DFT results

1. Ti-Ta-Nb-Mo compound TiTa2NbMo4 [R-3m, rhombohedral], (11-20) surface plane, 4.5 Å film: r2SCAN average DOS within approximately ±0.2 eV of the Fermi level 1.270 states/eV per atom
2. BaRhCu2, (11-20) film, about 8 Å thick (on the ordered crystal's own axes), with Pd for the outermost Cu: HSE06 average DOS within approximately ±0.2 eV of the Fermi level 0.406 states/eV per atom
3. strontium iridium nickel antimonide (SrIrNiSb2), (100) slab, about 11 Å thick (on the ordered crystal's own axes): r2SCAN average DOS within approximately ±0.2 eV of the Fermi level 0.620 states/eV per atom
4. Mn-Fe compound MnFe3 [I4/mmm, tetragonal], (100) surface plane, 3.4 Å film: r2SCAN average DOS within approximately ±0.2 eV of the Fermi level 0.737 states/eV per atom, spin polarization P close to the Fermi level -60.43 %, maximum local spin moment 3.915 μ_B
5. Hf-Nb-Mo compound HfNb2Mo [P4/mmm, tetragonal]: r2SCAN+SOC average DOS within approximately ±0.2 eV of the Fermi level 1.166 states/eV per atom, avg. Fermi velocity vF 4.192 10⁵ m/s
6. RuLaNAs [P4/nmm, tetragonal], (100) surface plane, 8.1 Å film: HSEsol average DOS within approximately ±0.2 eV of the Fermi level 0.235 states/eV per atom
7. La-Y-Al compound LaY4Al2 [R-3m, rhombohedral], (10-11) surface plane, 13.5 Å film: LDA average DOS within approximately ±0.2 eV of the Fermi level 1.458 states/eV per atom
8. 211 MAX phase AlTa2C, (11-20) surface plane, 7.7 Å film: r2SCAN+SOC average DOS within approximately ±0.2 eV of the Fermi level 0.563 states/eV per atom